{"formula": "Cs2I5Cl", "sg": "R-3m", "xc": "HSE", "theoretical Eg [eV]": 2.39}
{"formula": "RbMgSb", "sg": "P4/nmm", "xc": "TASK", "electron band mass [m₀]": 0.32}
{"formula": "CoIr3Sb4Se4", "sg": "R3", "case": "lattice fixed to that of CoIr3Sb4Te4", "xc": "r²SCAN", "remark": "without LO-TO splitting", "maximum zone-center phonon frequency (no LO-TO splitting) [1/cm]": 215}
{"formula": "Ba3GeS2O3", "sg": "R3m", "xc": "r²SCAN", "remark": "doubtful: the cell and its end members may not have kept one structure", "energy of mixing ΔE_mix (reference states: Ba3GeO5 and Ba3GeS5, both in space group P-43m) [meV per atom]": 28.27}
{"formula": "CdHg2Zn2S5", "sg": "Imm2", "xc": "DFT-LDA", "theoretical minimum direct band gap [eV]": 0.253}
{"formula": "In3AlP2Sb2", "sg": "P3m1", "xc": "r2SCAN+SOC", "cell volume per atom [Å^3/atom]": 28.8}
{"formula": "TiCo2Sn", "sg": "I4/mmm", "xc": "BEEF-vdW", "net spin moment [μB/atom]": 0.50, "observed": "TiCo2Sn (Fm-3m): saturation moment per atom = 0.482 μB (at 4.2 or 5 K)"}
{"formula": "TiRhAl2", "sg": "P4mm", "xc": "PET-OMat-S (machine-learned potential)", "incompressibility [GPa]": 126}
{"formula": "LiCuGa2Se4", "sg": "I-42m", "xc": "WC", "cell volume per atom [Å^3/atom]": 22.3}
{"formula": "NbWSi", "sg": "Fmmm", "case": "lattice fixed to that of HfWSi", "xc": "DFT-LDA", "density of states N(E) averaged over approximately EF ± 0.2 eV [states/eV per atom]": 0.857}
{"formula": "Ta5Ru", "sg": "C2/m", "xc": "GGA-PBEsol", "cell volume per atom [Å^3/atom]": 16.8}
{"formula": "Pt3Sn4", "sg": "C2/m", "xc": "r²SCAN", "density of states N(E) averaged over approximately EF ± 0.4 eV [states/eV per atom]": 0.320, "frequency of the highest optical mode at Γ in the computed cell [1/cm]": 200.0}